With r2SCAN+rVV10//rev-vdW-DF2, we obtain for CpH adsorbed on Mo/N-terminated β-Mo2N(001) (remark: the same calculation in rev-vdW-DF2 missed its lab check on binding energies) a harmonic ΔG<sub>ads</sub> at 200 °C, 10 Pa of -1.61 eV, a harmonic ΔG<sub>ads</sub> at 300 °C, 10 Pa of -1.32 eV and a harmonic ΔG<sub>ads</sub> at 400 °C, 10 Pa of -1.03 eV.